Ru2NS (Pmm2, #25)
functional: DFT (LDA)
mean atomic volume: 11.8 Å^3/atom

Al2BiLaO6 (I-42m, #121)
functional: DFT (r2SCAN)
directionally averaged hole effective mass (harmonic mean): 1.248 m0

Cu2SrSb2 (P-3m1, #164)
functional: DFT (r2SCAN)
ΔEf: -0.37 eV/atom

Bi3V3N8 (Pm), -2.4% uniaxial strain along [100], other dimensions held
functional: DFT (PBE)
computed minimum direct band gap: 0.722 eV